With DFT-PBE, we obtain for ordered Ge0.5Si0.5O2 (C2) (+4.5% (001) biaxial strain, out-of-plane dimension fixed) a strain energy Es of 14.59 meV per atom and an avg. in-plane stress (+ = tension) of 3.254 GPa.

With SevenNet-0 (machine-learned potential), we obtain for TaWMoSi6 (Cm) (+4.5% shear strain between [100] and [010]) a strain energy Es of 4.940 meV per atom and a τ of 2.596 GPa.

With DFT-PBE, we obtain for ordered HfSn0.5Ge0.5O4 (Immm) (biaxially strained by -0.5% in the (100) plane) a strain energy Es of 0.625 meV per atom and an avg. in-plane stress (+ = tension) of -1.660 GPa.

With DFT-PBE, we obtain for ordered NaTa0.5Nb0.5O3 (R3) (biaxially strained by -0.75% in the (0001) plane) a strain energy Es of 1.325 meV per atom and an avg. in-plane stress (+ = tension) of -2.137 GPa.

Calculations on MoN (P63/mmc) (+0.8% uniaxial strain along [0001]) with SevenNet-0 (machine-learned potential) yield a strain energy Es of 1.311 meV per atom and a stress along the uniaxial loading direction (positive for tension) of 5.184 GPa.

With DFT-PBE, we obtain for CaCeZr2O7 (Imma) (biaxially strained by -1.5% in the (100) plane) a strain energy Es of 5.962 meV per atom and an avg. in-plane stress (+ = tension) of -4.426 GPa.

With PBE+D3(BJ), we obtain for cubic antiperovskite Sr3SnO (-1% uniaxial deformation along [110]) a strain energy Es of 0.784 meV per atom and a stress along the uniaxial loading direction (positive for tension) of -0.950 GPa.

Calculations on an atomically thin sheet of ordered In0.5Ga0.5S0.25Se0.75 (biaxial strain ε∥ = -0.75%) with DFT-PBEsol yield a strain energy Es of 1.025 meV per atom and a mean in-plane stress (σxx + σyy)/2 (negative in compression) of -0.621 N/m.

With SevenNet-l3i5 (machine-learned potential), we obtain for ZnSiPAs (R3m) (-3% biaxial strain in the (0001) plane, other dimensions held) a strain energy Es of 16.07 meV per atom and an avg. in-plane stress (+ = tension) of -4.307 GPa.

With PET-MAD-S 1.6 (machine-learned potential), we obtain for AuAlAsI (R3m) (+0.8% biaxial strain in the (0001) plane) a strain energy Es of 1.069 meV per atom and an avg. in-plane stress (+ = tension) of 0.768 GPa.

With PET-OMat-S (machine-learned potential), we obtain for HfTiNbN3 (P-3m1) (+1.5% uniaxial deformation along [0001]) a strain energy Es of 1.959 meV per atom and a stress along the uniaxial loading direction (positive for tension) of 3.824 GPa.

With PET-MAD-S 1.6 (machine-learned potential), we obtain for Ga3Al4PAs6 (Cm) (-1% biaxial strain in the (100) plane) a strain energy Es of 2.173 meV per atom and an avg. in-plane stress (+ = tension) of -1.561 GPa.

With EAM (force field), we obtain for Mg3Al4 (C2/m) (biaxially strained by -1% in the (001) plane) (remark: doubtful: it relaxed to a cell whose proportions differ from the given one's by over 8%) a strain energy Es of 0.950 meV per atom and an avg. in-plane stress (+ = tension) of -0.810 GPa.

Calculations on Mo4S5Se3 (P3m1) (+2% biaxial strain in the (0001) plane, other dimensions held) with rev-vdW-DF2 yield a strain energy Es of 10.69 meV per atom and an avg. in-plane stress (+ = tension) of 4.584 GPa.

With DFT-PBEsol, we obtain for ordered Ga0.5Al0.5N (P3m1) (+1% uniaxial deformation along [1-100]) a strain energy Es of 0.997 meV per atom and a stress along the uniaxial loading direction (positive for tension) of 3.041 GPa.

With PET-OMAD-S (machine-learned potential), we obtain for ordered Ta0.5Nb0.5P (Pmm2) (biaxially strained by -3% in the (001) plane) a strain energy Es of 30.95 meV per atom and an avg. in-plane stress (+ = tension) of -10.80 GPa.